Computed values

Crystal & Symmetry & Method & Field gradient Vzz (Ca) [×10²¹ V/m²] & Field gradient's asymmetry (Ca) & Quadrupole coupling size (Ca) [MHz] & Highest NQR line (Ca) [MHz] & Field gradient Vzz (Rh) [×10²¹ V/m²] & Field gradient's asymmetry (Rh) \\
\hline
Ca2Ru3RhSi4 & P-4m2 & r2SCAN & -3.24 & 0.07 & 3.19 & 0.684 & 5.31 & 0.00 \\